Q: What does PBEsol give for HfO2: monoclinic HfO2 with 1 Si and 2 H added, and 1 Hf and 1 O removed, in charge state −2, structure 7dcc91?
A: The net change in energy since the start is -0.85 eV.

Q: What does r2SCAN meta-GGA give for Si: silicon with 1 P and 2 Sb added, and 4 Si removed, in charge state +2, structure cde054?
A: The net change in energy since the start is -0.46 eV.

Task: estimate the r2SCAN meta-GGA result for SiC: 4H-SiC with 3 C removed, structure 090b35.
Answer: net change in energy since the start -0.26 eV